Calculated properties

compound	symmetry	case	functional	remark	result
InGa5TeSeS4	Cm	-	r2SCAN+D3(BJ)	-	density 4.510 g/cc; mean nearest-neighbour distance 2.381 Å; a 16.39 Å; lattice constant b 3.745 Å; unit-cell parameter c 11.86 Å; interaxial angle β in the conventional cell 126.2 deg
orthorhombic Sr-Pb compound Sr2Pb(001) slab	Pnma, No. 62	20.2 Å film	DFT-r2SCAN	-	electron affinity χ 2.46 eV
monoclinic BiAs3Se6	P21/m, No. 11	substitutional bromine impurity at the selenium site (site 2 of 6), 1 in 24	DFT-r2SCAN	doubtful	substitutional energy -0.07 eV
cubic Ir-Rh-Zn-Ga compound IrRhZnGa	F-43m, No. 216	-	DFT-HSE06	-	K_0 224 GPa
monoclinic calcium gold germanide Ca2AuGe2	C2/m, No. 12	substitutional strontium impurity at the calcium site (11-fold site), 1 in 12	DFT-r2SCAN	-	density of states N(E) averaged over approximately E_F ± 0.4 eV 0.281 states/eV per atom
tetragonal Fe-Co-Ni compound FeCo2Ni	P4/mmm, No. 123	substitutional gallium impurity at the iron site, 1 in 8	SevenNet-0 (machine-learned potential)	-	substitutional energy -0.18 eV
Fe2CoNi3	Cmmm	(010) surface, 10.4 Å film	r2SCAN+rVV10	-	γ_surf 2.90 J m⁻²
tetragonal Fe-Ir compound Fe7Ir	I4/mmm, No. 139	-	DFT-r2SCAN	-	density of states N(E) averaged over approximately E_F ± 0.2 eV 0.582 states/eV per atom; near-E_F spin polarization -58.82 %; largest local spin magnetic moment μ_spin 2.941 μB